{"compound": "InSc3Cd2O8", "space_group": "R-3m, #166", "system": "(0001)-plane biaxial strain: -1.2%", "method": "r2SCAN+D3(BJ)", "remark": "without LO-TO splitting", "ω_max(Γ) [cm-1]": 647}
{"compound": "Ga5Al3Sb8", "space_group": "P3m1", "method": "r²SCAN", "remark": "without LO-TO splitting", "ω_max(Γ) [cm-1]": 330}
{"compound": "divanadium pentasulfide", "space_group": "C2/c, #15", "method": "PBEsol", "magnetization M [Bohr magnetons per atom]": 0.5}
{"compound": "CrAu2O2", "space_group": "P-3m1, #164", "system": "+1% (0001) biaxial strain, out-of-plane dimension fixed", "method": "WC", "spin polarization ratio near the Fermi energy [%]": 86.68, "maximum spin magnetic moment on a single atom [Bohr magnetons]": 2.379}
{"compound": "ordered Ba0.5Ca0.5Zn0.5Mg0.5", "space_group": "F-43m, #216", "method": "PBEsol", "N(E) within ~0.2 eV of EF [states/eV per atom]": 0.855, "avg. Fermi velocity vF [10⁵ m/s]": 3.467, "Voigt–Reuss–Hill shear modulus [GPa]": 12.45, "E_Hill [GPa]": 31.87, "C11 [GPa]": 35.69, "C12 [GPa]": 18.33}
{"compound": "t-selenium", "system": "uniaxial strain ε = +1% along [0001]", "method": "r2SCANh", "calculated bandgap energy [eV]": 1.5, "measured": "unstrained Se (P3121): band gap 1.8 eV (298 K)"}
{"compound": "Re2CoGa", "space_group": "F-43m", "system": "on the lattice of Mn2CoGa", "method": "PBEsol", "N(E) within ~0.2 eV of EF [states/eV per atom]": 0.608, "avg. Fermi velocity vF [10⁵ m/s]": 3.070, "spin polarization ratio near the Fermi energy [%]": 4.87, "maximum spin magnetic moment on a single atom [Bohr magnetons]": 1.032}
{"compound": "GaIn2AsSb2", "space_group": "P3m1, #156", "method": "SG4", "ΔEf [eV per atom]": -0.1}
{"compound": "AuSbSn", "space_group": "P4/nmm", "method": "PET-OMAD-S (machine-learned potential)", "remark": "doubtful: it relaxed to a cell whose proportions differ from the given one's by over 8%", "lowest zone-center optical phonon frequency (negative if imaginary) [cm-1]": -41.97}
{"compound": "ordered BaZr0.5Ti0.5N2", "space_group": "P4mm, #99", "method": "LDA", "C33 [GPa]": 139.2, "C44 [GPa]": 34.68, "Poisson's ratio νH in the Hill approximation": 0.328, "polycrystalline longitudinal sound velocity [km/s]": 5.483, "S-wave velocity of the polycrystalline material [km/s]": 2.772, "ΘD (elastic) [K]": 365.2}
{"compound": "ScGa4N5", "space_group": "I-4m2", "method": "PBEsol", "conduction-band effective mass [m0]": 0.21}
{"compound": "Al5NP3As", "space_group": "Imm2, #44", "method": "PBEsol", "Voigt–Reuss–Hill shear modulus [GPa]": 48.43, "E_Hill [GPa]": 124.2, "Poisson's ratio νH in the Hill approximation": 0.282, "theoretical Vickers hardness (Hv, empirical model) [GPa]": 7.314, "polycrystalline longitudinal sound velocity [km/s]": 7.456}